At the HSE06 on r2SCAN geometries level, an O atom (bonded to 3 In; 3.88 Å from the defect) at an O vacancy holding one H (charge +1; as H on metal; the missing O was bonded to 4 In; nearest metals In at 2.1 Å, In at 2.1 Å, In at 2.4 Å, In at 2.5 Å and Ga at 3.4 Å) in amorphous indium-gallium oxide (2:1 In:Ga) (remark: such values missed their lab check; a learned potential made the glass) shows a quadrupole coupling C_Q of ¹⁷O of 4.60 MHz.
According to LAK on r2SCAN geometries, an O atom (bonded to 3 Ga and 1 Zn; to 1 In and 2 Ga without the defect; 2.60 Å from the defect) at interstitial H (charge -1; as H on metal; nearest metals In at 1.8 Å, Ga at 2.2 Å, Ga at 2.5 Å, Ga at 2.7 Å and In at 2.8 Å) in a-InGaZnO (In:Ga:Zn = 1:4:1) (remark: such values missed their lab check; a learned potential made the glass; usually not the lowest form at this charge; includes a lasting rearrangement of the glass) has a quadrupole coupling C_Q of ¹⁷O of -3.17 MHz.
According to HSE06 on r2SCAN geometries, an O atom (bonded to 2 In and 1 Ga; 3.88 Å from the defect) at interstitial H (charge +1; as a hydroxyl; nearest metals Ga at 2.4 Å, In at 2.8 Å, Ga at 2.8 Å, In at 3.0 Å and Ga at 3.1 Å) in amorphous indium-gallium oxide (1:2 In:Ga) (remark: such values missed their lab check; a learned potential made the glass) has a quadrupole coupling C_Q of ¹⁷O of 5.87 MHz.
According to LAK on r2SCAN geometries, an O atom (bonded to 3 Ga at 1.84 to 1.90 Å) in amorphous gallium-zinc oxide (2:1 Ga:Zn) (defect-free, quenched sample 8) (remark: such values missed their lab check; a learned potential made the glass) has a quadrupole coupling C_Q of ¹⁷O of 4.07 MHz.
At the LAK on r2SCAN geometries level, an O atom (bonded to 2 In and 2 Zn; 3.14 Å from the defect) at an O vacancy holding one H (charge +1; as H on metal; the missing O was bonded to 1 Ga and 3 Zn; nearest metals Zn at 1.8 Å, Zn at 2.0 Å, Zn at 2.3 Å, Ga at 2.9 Å and Zn at 3.4 Å) in amorphous In-Ga-Zn oxide (In:Ga:Zn = 2:1:3) (remark: such values missed their lab check; a learned potential made the glass) shows a quadrupole coupling C_Q of ¹⁷O of 1.41 MHz.
According to LAK on r2SCAN geometries, an O atom (bonded to 2 In and 1 Ga; 2.92 Å from the defect) at an O vacancy with one H 4.1 Å away (charge -1; as H on metal; the missing O was bonded to 3 In and 1 Ga; the metals nearest to the vacant site are In at 1.6 Å, In at 1.7 Å, In at 2.5 Å, In at 3.3 Å and In at 3.4 Å) in a-InGaZnO (In:Ga:Zn = 4:1:1) (remark: such values missed their lab check; a learned potential made the glass; it may ionize in a larger cell; metals trap two of the electrons, and in HSE06 such forms are almost never as stable as charge +1) has a quadrupole coupling C_Q of ¹⁷O of 4.21 MHz.
According to HSE06 on r2SCAN geometries, an O atom (bonded to 2 In and 2 Zn; 3.49 Å from the defect) at interstitial H (charge -1; as H on metal; nearest metals In at 1.8 Å, In at 2.7 Å, Zn at 2.9 Å, In at 2.9 Å and Zn at 3.5 Å) in amorphous indium-zinc oxide (1:1 In:Zn) (remark: such values missed their lab check; a learned potential made the glass; the structure isn't a minimum in HSE06; usually not the lowest form at this charge) has a quadrupole coupling C_Q of ¹⁷O of -2.62 MHz.
At the LAK on r2SCAN geometries level, an O atom (bonded to 2 In and 1 Zn; 3.88 Å from the defect) at interstitial H (charge -1; as H on metal; nearest metals Zn at 1.7 Å, Zn at 1.7 Å, Zn at 2.9 Å, Zn at 3.1 Å and Zn at 3.2 Å) in amorphous indium-zinc oxide (1:5 In:Zn) (remark: such values missed their lab check; a learned potential made the glass; usually not the lowest form at this charge) shows a quadrupole coupling C_Q of ¹⁷O of 4.09 MHz.
At the r2SCAN level, an O atom (bonded to 3 In; to 4 In without the defect; 1.56 Å from the defect) at interstitial H (charge -1; as a hydroxyl; nearest metals In at 2.5 Å, In at 2.6 Å, In at 2.8 Å, In at 2.9 Å and In at 3.3 Å) in amorphous-phase In2O3 (remark: such values missed their lab check; a learned potential made the glass; it may ionize in a larger cell; metals trap two of the electrons, and in HSE06 such forms are almost never as stable as charge +1) shows a quadrupole coupling C_Q of ¹⁷O of 2.16 MHz and a field-gradient asymmetry η of 0.43.
At the LAK on r2SCAN geometries level, an O atom (bonded to 3 Ga; 3.30 Å from the defect) at an O vacancy (charge 0; the missing O was bonded to 3 Ga and 1 Zn; nearest metals Ga at 1.4 Å, Ga at 1.8 Å, Zn at 2.6 Å, Ga at 2.8 Å and Ga at 3.5 Å) in amorphous gallium-zinc oxide (5:1 Ga:Zn) (remark: such values missed their lab check; a learned potential made the glass; includes a lasting rearrangement of the glass) shows a quadrupole coupling C_Q of ¹⁷O of 6.66 MHz.
At the r2SCAN level, an O atom (bonded to 3 In and 1 Zn; 2.44 Å from the defect) at interstitial H (charge +1; as a hydroxyl; nearest metals In at 2.4 Å, Zn at 2.5 Å, Zn at 2.6 Å, In at 2.6 Å and In at 2.6 Å) in a-InGaZnO (In:Ga:Zn = 3:1:1) (remark: such values missed their lab check; a learned potential made the glass; the sign means little, as η is near 1) shows a quadrupole coupling C_Q of ¹⁷O of 1.35 MHz and a field-gradient asymmetry η of 0.95.
At the r2SCAN level, an O atom (bonded to 2 In and 2 Ga; to 2 In and 1 Ga without the defect; 2.42 Å from the defect) at an O vacancy with one H 2.0 Å away (charge -1; as H on metal; the missing O was bonded to 3 In; the metals nearest to the vacant site are In at 1.7 Å, In at 1.7 Å, In at 2.2 Å, Ga at 3.6 Å and Ga at 3.6 Å) in a-InGaZnO (In:Ga:Zn = 3:1:2) (remark: such values missed their lab check; a learned potential made the glass; metals trap two of the electrons, and in HSE06 such forms are almost never as stable as charge +1; the sign means little, as η is near 1) shows a quadrupole coupling C_Q of ¹⁷O of -2.15 MHz and a field-gradient asymmetry η of 0.95.
According to r2SCAN, an O atom (bonded to 1 Ga and 2 Zn; 2.79 Å from the defect) at an O vacancy (charge 0; the missing O was bonded to 4 Zn; nearest metals Zn at 1.5 Å, Zn at 1.8 Å, Zn at 1.9 Å, Zn at 2.5 Å and Zn at 3.3 Å) in amorphous Ga-Zn oxide (Ga:Zn = 1:5) (remark: such values missed their lab check; a learned potential made the glass) has a quadrupole coupling C_Q of ¹⁷O of 5.63 MHz and a field-gradient asymmetry η of 0.27.
At the HSE06 on r2SCAN geometries level, an O atom (bonded to 1 In, 2 Ga and 1 Zn; 3.65 Å from the defect) at interstitial H (charge -1; as H on metal; nearest metals In at 1.9 Å, In at 2.0 Å, Ga at 2.7 Å, In at 3.1 Å and Zn at 3.2 Å) in a-InGaZnO (In:Ga:Zn = 2:3:1) (remark: such values missed their lab check; a learned potential made the glass; usually not the lowest form at this charge; includes a lasting rearrangement of the glass) shows a quadrupole coupling C_Q of ¹⁷O of -3.03 MHz.
At the HSE06 on r2SCAN geometries level, an O atom (bonded to 1 Ga and 2 Zn; 3.61 Å from the defect) at interstitial H (charge -1; as a hydroxyl; nearest metals Zn at 2.4 Å, Ga at 2.4 Å, Ga at 2.6 Å, Ga at 2.8 Å and Zn at 3.1 Å) in a-InGaZnO (In:Ga:Zn = 1:3:6) (remark: such values missed their lab check; a learned potential made the glass; metals trap two of the electrons, and in HSE06 such forms are almost never as stable as charge +1) shows a quadrupole coupling C_Q of ¹⁷O of 4.30 MHz.
According to LAK on r2SCAN geometries, an O atom (bonded to 1 In and 3 Zn; 3.51 Å from the defect) at interstitial H (charge -1; as a hydroxyl; nearest metals Zn at 2.2 Å, Zn at 2.5 Å, Zn at 2.6 Å, In at 2.8 Å and In at 2.9 Å) in amorphous In-Zn oxide (In:Zn = 1:2) (remark: such values missed their lab check; a learned potential made the glass; it may ionize in a larger cell; metals trap two of the electrons, and in HSE06 such forms are almost never as stable as charge +1) has a quadrupole coupling C_Q of ¹⁷O of -1.86 MHz.